Compound & Symmetry & Case & Functional & Remark & Result \\
\hline
hexagonal Ge (germanium) & P6$_3$/mmc & interstitial He at the I3 (T2) stacking fault on (0001), charge 0, relative to its lowest site in the bulk & HSE06 on r²SCAN geometries (VASP) & not checked against measurements & site energy at 0.0 Å from the fault center with 6 Ge neighbors -0.005 eV \\
cubic SiC (silicon carbide) & F$\bar{4}$3m & substitutional Bi on the Si site at the (111) intrinsic stacking fault, charge +1, relative to its site in the bulk on the polar fault's lower-energy side & r²SCAN (VASP) & not checked against measurements; uncertain by about 0.01 eV from the potential step across the fault & site energy at 0.3 Å from the fault center toward the cation face (hexagonal stacking) 0.113 eV; relative energy of the site in a hexagonally stacked layer 2.2 Å from the fault centre towards the anion-terminated face 0.186 eV; E$_{seg}$ (cubic stacking, 2.8 Å from the fault midplane toward the cation face) 0.060 eV; relative energy of the site in a cubic-stacked layer 4.7 Å from the fault centre towards the anion-terminated face 0.257 eV; relative energy of the site in a cubic-stacked layer 12.3 Å from the fault centre towards the anion-terminated face 0.245 eV \\
GaAs & F-43m & interstitial Cu at the intrinsic stacking fault on (111), charge +1, relative to its lowest site in the bulk on the polar fault's lower-energy side & r²SCAN (VASP) & not checked against measurements; uncertain by about 0.005 eV from the potential step across the fault & relative defect energy ΔE at a site with 3 arsenic and 3 gallium neighbours, 4.8 Å from the fault mid-plane on the anion-face side -0.006 eV; defect site energy at a distance of 11.1 Å from the central plane of the fault in the anion-face direction (coordination: 4 As) 0.002 eV; relative defect energy ΔE at a site with 3 arsenic and 3 gallium neighbours, 11.4 Å from the fault mid-plane on the anion-face side 0.010 eV \\
Si & Fd-3m & Al on Si's site at the extrinsic stacking fault on (111), charge -1, relative to its site in the bulk & PBEsol on rescaled r²SCAN geometries (VASP) & not checked against measurements & relative energy of the site with local cubic stacking at a distance of 1.2 Å from the middle of the fault -0.025 eV; site energy ΔE in a hexagonal (ABA) stacking environment, 2.0 Å from the central plane of the planar defect -0.024 eV; site energy ΔE in a hexagonal (ABA) stacking environment, 4.3 Å from the central plane of the planar defect -0.027 eV \\
cubic InSb (indium antimonide) & F$\bar{4}$3m & substitutional Ge on the Sb site at the (111) intrinsic stacking fault, charge -1, relative to its site in the bulk on the polar fault's lower-energy side & PBEsol on rescaled r²SCAN geometries (VASP) & not checked against measurements; uncertain by about 0.005 eV from the potential step across the fault & relative energy of the site in a hexagonally stacked layer 0.5 Å from the fault centre towards the anion-terminated face 0.039 eV; site energy at 3.3 Å from the fault center toward the cation face (hexagonal stacking) 0.023 eV; relative energy of the site in a cubic-stacked layer 4.3 Å from the fault centre towards the anion-terminated face 0.012 eV \\
cubic InP (indium phosphide) & F$\bar{4}$3m & substitutional Sn on the In site at the (111) intrinsic stacking fault, charge +1, relative to its site in the bulk on the polar fault's lower-energy side & r²SCAN (VASP) & not checked against measurements; uncertain by about 0.005 eV from the potential step across the fault & site energy at 0.4 Å from the fault center toward the cation face (hexagonal stacking) 0.018 eV; relative energy of the site in a hexagonally stacked layer 3.0 Å from the fault centre towards the anion-terminated face 0.035 eV; E$_{seg}$ (cubic stacking, 3.9 Å from the fault midplane toward the cation face) 0.000 eV; E$_{seg}$ (cubic stacking, 10.7 Å from the fault midplane toward the cation face) 0.000 eV \\